First-principles data

Ni migration along the Ti-terminated Rh(111)/TiN(111) coincidence interface, coincidence-site match of 16:13 surface cells, θ = 13.9°, TiN strain -0.4%, -0.4% by r2SCAN meta-GGA (remark: this method missed its lab check; an idealized interface; metastable, as the host can rebuild around the defect) -> activation energy for migration of the Ni–vacancy pair on Rh sites along [-101] 1.75 eV, activation energy for migration of the Ni–vacancy pair on Rh sites along [1-21] 1.75 eV